At the DFT (r2SCAN) level, MnFe2Se3 in I-4m2 shows a density of 4.78 g cm⁻³, a ΔE vs. competing phases of 95 meV per atom and a crystal binding energy relative to isolated atoms of 3.85 eV/atom. According to DFT (PBE), LaMnSbO in P4/nmm has a density of 6.46 g cm⁻³, a ΔE vs. competing phases of -14 meV per atom and a crystal binding energy relative to isolated atoms of 5.19 eV/atom. At the DFT (r2SCAN) level, K6MoO3(SO4)F4 in P3m1 shows a density of 2.81 g cm⁻³, a ΔE vs. competing phases of 36 meV per atom and a crystal binding energy relative to isolated atoms of 4.39 eV/atom. At the DFT (r2SCAN) level, BaZn(CO3)2 in R-3c shows a density of 4.32 g cm⁻³, a ΔE vs. competing phases of 23 meV per atom and a crystal binding energy relative to isolated atoms of 5.57 eV/atom. At the DFT (r2SCAN) level, La2CuNiO5 in P4/mmm shows a density of 7.07 g cm⁻³, a ΔE vs. competing phases of 90 meV per atom and a crystal binding energy relative to isolated atoms of 5.81 eV/atom. According to DFT (r2SCAN), CrO in P4_2/mmc has a density of 4.90 g cm⁻³, a ΔE vs. competing phases of 80 meV per atom and a crystal binding energy relative to isolated atoms of 5.10 eV/atom. According to r²SCAN+U, Mn3O4 in I41/amd has a density of 4.80 g cm⁻³ and a ΔE vs. competing phases of -62 meV per atom. In the lab, it shows a density of 4.86 g/cm³ (298 K). According to r²SCAN+U, pyr-FeF3 has a density of 2.69 g cm⁻³ and a ΔE vs. competing phases of 31 meV per atom. When FeF3 (R-3c) is measured, the density is 3.52 g/cm³ (293 K). According to DFT (r2SCAN), MnCo in Pm-3m has a density of 8.25 g cm⁻³, a crystal binding energy relative to isolated atoms of 4.10 eV/atom and an electronic DOS g(EF) of 0.74 per eV per atom. According to DFT (r2SCAN), RbCoO2 in I-42d has a density of 4.61 g cm⁻³, a ΔE vs. competing phases of 12 meV per atom and a crystal binding energy relative to isolated atoms of 4.22 eV/atom. Experiment gives RbCoO2 (orthorhombic, Pbca) a density of 4.46 g/cm³ (powder, directly measured, not X-ray density). According to DFT (r2SCAN), tetragonal spinel CuMn2O4 has a density of 5.50 g cm⁻³, a ΔE vs. competing phases of 23 meV per atom, a crystal binding energy relative to isolated atoms of 4.81 eV/atom and an electronic DOS g(EF) of 0.47 per eV per atom. In the lab, CuMn2O4 (Fd-3m) shows a density of 5.01 g/cm³. At the DFT (r2SCAN) level, LiF in P6_3/mmc shows a density of 2.70 g cm⁻³, a ΔE vs. competing phases of 23 meV per atom and a crystal binding energy relative to isolated atoms of 4.38 eV/atom. Experiment gives LiF (Fm-3m) a cohesive energy of 4.45 eV per atom (from formation heats). Experiment gives LiF (phase not stated) a density of 2.64 g/cm³ (single crystal, 4 K). At the r²SCAN+U+rVV10 level, Cs2MnCl6 in Fm-3m shows a density of 3.44 g cm⁻³ and a ΔE vs. competing phases of -50 meV per atom. At the DFT (r2SCAN) level, BaYMgO2(BO3) in P4bm shows a density of 5.18 g cm⁻³, a ΔE vs. competing phases of 61 meV per atom and a crystal binding energy relative to isolated atoms of 6.33 eV/atom. According to DFT (r2SCAN), YZnPO in R-3m has a density of 5.09 g cm⁻³, a ΔE vs. competing phases of -38 meV per atom and a crystal binding energy relative to isolated atoms of 5.04 eV/atom. According to DFT (r2SCAN), La2Cu3Ni2O8 in I4/mmm has a density of 6.92 g cm⁻³, a ΔE vs. competing phases of 103 meV per atom, a crystal binding energy relative to isolated atoms of 5.20 eV/atom and an electronic DOS g(EF) of 0.38 per eV per atom.